| Compound | Symmetry | Case | experimental value | Method | Remark | Theoretical band gap [eV] |
|---|---|---|---|---|---|---|
| cubic GeTe | Fm-3m | - | GeTe (amorphous): optical gap 0.7 eV (298 K, Tauc gap) | PBEsol+SOC | doubtful: the gap is so narrow that the bands may be crossed or inverted | 0.1 |
| CuBi2S4 | - | freestanding sheet | - | DFT-PBE | - | 0.0 |
| LaAgO2 | #187 | -1.5% isotropic strain within the (0001) plane | - | PW91 | - | 0.0 |
| Sr2TiSnO6 | P4/mmm | on the lattice of Ba2TiSnO6 | - | HSEsol | - | 3.2 |
| ordered Nb0.5Ta0.5N | #187 | - | - | DFT (LDA) | - | 0.0 |
| MnCdZn2O4 | #156 | at the lattice parameters of MgCdZn2O4 | - | DFT-PBE | - | 0.0 |
| NaMgP | #129 | - | - | hybrid DFT (HSE06) | - | 2.5 |
| thenardite (Na2SO4) | #70 | - | - | B3LYP | - | 7.3 |